Calculated properties

| compound | symmetry | system | method | avg. NN distance rNN [angstrom] | film thickness (nucleus to nucleus) [angstrom] | minimum atomic pair distance r_min [angstrom] |
|---|---|---|---|---|---|---|
| In2Ti4Hf2C | #139 | (101) surface plane, 14.7 Å thick | r2SCAN | 2.325 | 12.91 | 2.075 |